First-principles data

1. monoclinic Zr6C3O2 in C2/m: r2SCAN meta-GGA ρλ along the worst axis 28.7 ×10⁻¹⁶ Ω m²
2. rhombohedral Ti5CN4 in R-3m: r2SCAN meta-GGA plasma energy 6.33 eV, Fermi-surface rms average of vF 6.26 ×10⁵ m/s, ρλ 8.06 ×10⁻¹⁶ Ω m², min. plasma freq. 6.03 eV, maximum Drude plasma frequency 6.47 eV, ρλ product along the best axis 7.71 ×10⁻¹⁶ Ω m²
3. Y4SbAsS2 in P2/m: r2SCAN meta-GGA L* 56, a* coordinate in CIELAB color space -2, colour coordinate b* -7, CIELAB chroma C* 7
4. ScMg2Ir2 in Cmmm: r2SCAN meta-GGA reflectivity (450 nm) 46 %, reflectivity (550 nm) 58 %, reflectivity (633 nm) 64 %, reflectivity (650 nm) 64 %
5. tetragonal Zn3AgSr2Ge4 in P-4m2: r2SCAN meta-GGA σ_abs/V for a small spherical nanoparticle in water at λ = 400–700 nm 15 μm²/μm³, σ_abs/V for a small spherical nanoparticle in water at λ = 700–1350 nm 6.3 μm²/μm³
6. orthorhombic PdKRbS2 in Imm2: HSE06 hybrid DFT theoretical smallest direct band-gap energy Eg,dir 2.85 eV, theoretical band gap with SOC 2.25 eV
7. LaPd3Al5 in Cmcm: r2SCAN meta-GGA reflectivity (450 nm) 42 %, reflectivity (550 nm) 49 %, reflectivity (633 nm) 59 %, reflectivity (650 nm) 61 %
8. orthorhombic MnCaOS in Pnma: r2SCAN meta-GGA volume 18 A^3/atom
9. monoclinic Cu2Ba2Te2S in C2/m: r²SCAN+rVV10 shifted to the HSE06 gap zero-frequency electronic refractive index 2.74, high-frequency relative permittivity 7.48, 589 nm refractive index 3.11, optical birefringence (λ → ∞) 0.122, refractive-index anisotropy at 589 nm 0.271, direct absorption edge (α = 1 μm⁻¹) 1.83 eV
10. orthorhombic RuSi2 in Cmce: r2SCAN meta-GGA hole eff. mass (a direction) 0.17 m_e, m*h,∥c 0.22 m_e, hole effective mass along [010] 0.22 m_e
11. Cs3NaAu2P2 in Pm: r²SCAN+rVV10 heat of formation -0.5 eV per atom
12. CaInP in P3m1: r²SCAN+rVV10 shifted to the HSE06 gap zero-frequency electronic refractive index 3.29, high-frequency relative permittivity 10.8, 589 nm refractive index 4.37, optical birefringence (λ → ∞) 0.015, refractive-index anisotropy at 589 nm 0.176, direct absorption edge (α = 1 μm⁻¹) 1.85 eV
13. triclinic TaMnMg2O6 in P1: r²SCAN+U magnetization 0.44 T
14. triclinic (NH4)2Zn(H2P2O7)2·2H2O in P-1: r²SCAN+rVV10 shifted to the HSE06 gap refractive index at 589 nm for light polarized at 42° to a 1.53, refractive index at 589 nm in a direction 46° from the b axis 1.54, principal refractive index at 589 nm (axis inclined 19° to c) 1.57
15. orthorhombic SnAg3Sr2 in Pmc21: r2SCAN meta-GGA incompressibility 45 GPa
16. orthorhombic FeTeS in Pmn21: r2SCAN meta-GGA closest Fe–S contact distance 2.32 Å, closest Fe–Te contact distance 2.48 Å
17. MnTaNbO6 in P21212: r²SCAN+U magnetization M 0.0 μB per atom
18. tetragonal Ti2La3O4N3 in I-4m2: r2SCAN meta-GGA closest Ti–N contact distance 1.92 Å, closest Ti–O contact distance 1.98 Å, closest La–O contact distance 2.36 Å, closest La–N contact distance 2.60 Å
19. tetragonal CrAl6Ca4O16 in I-4: r2SCAN meta-GGA pressure coefficient of the band gap dE_g/dP 24.1 meV/GPa, theoretical bandgap volume deformation potential αV -1.88 eV, theoretical slope of the minimum direct gap vs. ln(V/V0) -1.88 eV, incompressibility K 78.0 GPa
20. tetragonal WRb2OCl5 in I4mm: r²SCAN+U+rVV10 shifted to the HSE06 gap RI at 589 nm (polarization ⊥ c) 1.92, refractive index nc at 589 nm 1.95
21. triclinic C12H8CuN5S2 in P-1: r²SCAN+rVV10 heat of formation 0.1 eV per atom
22. monoclinic MnCuKCl6 in C2: r²SCAN+U+rVV10 shifted to the HSE06 gap zero-frequency electronic refractive index 1.89, high-frequency relative permittivity 3.59, 589 nm refractive index 2.25, optical birefringence (λ → ∞) 0.380, refractive-index anisotropy at 589 nm 0.997, direct absorption edge (α = 1 μm⁻¹) 2.18 eV
23. monoclinic Pu2CaTl3Te6 in C2/m: r²SCAN+rVV10 n(Tl 6s) per atom summed over filled states 1.9, centre of gravity of the occupied Tl 6s states with respect to the Fermi energy -4.67 eV, n(Tl 6p) per atom summed over filled states 1.1, n(Pu 6d) per atom summed over filled states 2.3, n(Pu 5f) per atom summed over filled states 5.3, centre of gravity of the occupied Pu 5f states with respect to the Fermi energy -1.21 eV
24. Y2Pd4AlSi3 in P-4m2: r2SCAN meta-GGA modulus of rigidity (G) 50.5 GPa, Young's modulus E 135 GPa, Poisson's ratio 0.34, density 6.85 g cm⁻³, incompressibility K 137 GPa, elastic anisotropy (universal index) 0.29
25. CuMg5Cl12 in C2/m: r²SCAN+U+rVV10 volume 22 A^3/atom
26. C14H14ClNO4 in P-1: r²SCAN+rVV10 shifted to the HSE06 gap zero-frequency electronic refractive index 1.83, high-frequency relative permittivity 3.34, 589 nm refractive index 1.93, optical birefringence (λ → ∞) 0.514, refractive-index anisotropy at 589 nm 0.672, direct absorption edge (α = 1 μm⁻¹) 2.73 eV
27. triclinic Co5Li7O12 in P-1: r²SCAN with spin–orbit coupling magnetocrystalline anisotropy constant 0.41 MJ/m³, MAE 0.24 meV per magnetic atom
28. olivine CoMgSiO4: r²SCAN+U shifted to the HSE06 gap direct absorption edge (α = 1 μm⁻¹) 4.95 eV, theoretical absorption threshold measured from the band-gap energy 0.40 eV, direct absorption edge (α = 10 μm⁻¹) 6.26 eV, optical absorption coefficient for vertical transitions at a wavelength of 589 nm 0.00 per μm, maximum theoretical PV efficiency for a 0.5-micrometer-thick absorber (direct absorption only) 0.0 %
29. Ca3Ga2Si3O12 in Ia-3d: r2SCAN meta-GGA theoretical bandgap energy 5.3 eV
30. GaS2BrO8 in C2/m: r2SCAN meta-GGA heat of formation -1.3 eV per atom
31. Ni3OF5 in Amm2: r²SCAN+U n(Ni 3d) per atom summed over filled states 8.1, centroid of the occupied Ni 3d PDOS (E_VBM = 0) -2.51 eV, n(O 2p) per atom summed over filled states 4.8, centroid of the occupied O 2p PDOS (E_VBM = 0) -3.12 eV, n(F 2p) per atom summed over filled states 5.7, centroid of the occupied F 2p PDOS (E_VBM = 0) -3.86 eV
32. Y3GeS2 in P-3m1: r2SCAN meta-GGA ρλ along the worst axis 27.2 ×10⁻¹⁶ Ω m²